Task: estimate the r2SCAN+rVV10 with HSE06 band edges result for a boron interstitial defect in tetragonal ZnMgSe2 (P-4m2, #115) (chemically ordered alloy) (remark: a lower state may be missing).
Answer: highest stable charge 3 e and lowest stable charge -1 e

Task: estimate the r2SCAN+rVV10 result for the reaction O-BH2* + NH3 → O-BH(NH2)* + H2 (co-reactant's ligand exchange; following O-H* + BH3 → O-BH2* + H2; the grafted B is bonded to one O of the surface) on α-cristobalite SiO2(101) surface with 4.9 single silanol groups/nm² (cell area 1.63 nm²) (remark: this method missed its lab check on barriers).
Answer: activation barrier (from the adsorbed state) 1.05 eV, transition-state energy (relative to the separated reactants) -0.29 eV and reverse barrier (from the adsorbed products) 1.10 eV

Task: estimate the ωB97X-D3(BJ) result for the reactant complex of the gas-phase protolysis B(CH3)3 + CH3CH2OH → B(CH3)2(OCH2CH3) + CH4 (singlet).
Answer: entropy at 298 K and 1 bar relative to the separated reactants -168.8 J/(mol K) and total Hirshfeld charge on the first reactant's atoms -0.31 e

Task: estimate the r²SCAN result for a complex of the gallium vacancy and substitutional zinc on the gallium site in wurtzite gallium nitride (net magnetization 2 μB (q = 0), 3 μB (q = -1), metastable geometry for q = 0) (remark: the same atoms are lower as another defect; may be a broken-symmetry spin state; the spin is unsure; this method missed its lab check).
Answer: transition level above valence band (0/-1) 0.44 eV and transition level below conduction band (0/-1) 1.92 eV